Calculated properties

1. MnTcO$_{3}$ (R32): r²SCAN+U energy of formation -1.9 eV per atom